First-principles data

Task: estimate the rev-vdW-DF2 result for WMoSSe3 (P21/m) (remark: doubtful).
Answer: CBM effective mass 0.81 m_e

Task: estimate the r2SCAN meta-GGA result for a sheet of In3GaTe4 (-1.5% uniaxial strain along a shortest lattice vector) (remark: doubtful).
Answer: CBM effective mass 0.20 m_e

Q: What does vdW-DF2 give for C2H10N2O5 (P21212)?
A: The CBM effective mass is 1.75 m_e.

Task: estimate the LAK result for TiSn3S7Se (R3m) (ε_[0001] = -1%, uniaxial).
Answer: CBM effective mass 0.60 m_e

Task: estimate the DFT (PBEsol) result for MgCd4S3Se2 (R3m).
Answer: CBM effective mass 0.12 m_e

Q: What does HSE06 hybrid DFT give for Cu6SnMoS8 (F-43m) ([110]–[001] shear strain: +1.8%) (remark: doubtful)?
A: The CBM effective mass is 1.97 m_e.

Q: What does rev-vdW-DF2 give for Ga4Se3S (P63mc) (ε_[1-100] = +1.2%, uniaxial)?
A: The CBM effective mass is 0.12 m_e.

Task: estimate the r2SCAN meta-GGA result for MgCoSn2O6 (R3).
Answer: CBM effective mass 0.29 m_e

Task: estimate the optPBE-vdW result for NaScAg2Cl6 (R3) (remark: doubtful).
Answer: CBM effective mass 2.37 m_e

Q: What does DFT (PBEsol) give for TlMnBr3 (Pm-3m) (remark: doubtful)?
A: The CBM effective mass is 1.04 m_e.

Task: estimate the r2SCAN meta-GGA result for Ba3SrNi4O8 (Imm2) (ε_[001] = +1%, uniaxial) (remark: doubtful).
Answer: CBM effective mass 4.90 m_e

Q: What does DFT-LDA give for AgCN (R3m) ((11-20)-plane biaxial strain: -0.5%) (remark: doubtful: it relaxed to a cell whose proportions differ from the given one's by over 8%)?
A: The CBM effective mass is 0.47 m_e.

Q: What does r2SCAN meta-GGA give for Ag2SnPbTe4 (Fmm2)?
A: The CBM effective mass is 0.73 m_e.

Task: estimate the HSE06 hybrid DFT result for Zn2Ga2N2SO (Pm).
Answer: CBM effective mass 0.19 m_e

Q: What does HSE06 hybrid DFT give for Ag3TlZrS4 (P-43m) (-0.5% biaxial strain in the (001) plane) (remark: doubtful)?
A: The CBM effective mass is 0.64 m_e.

Task: estimate the DFT-LDA result for Ga2TeSe (P63mc) (remark: doubtful).
Answer: CBM effective mass 0.08 m_e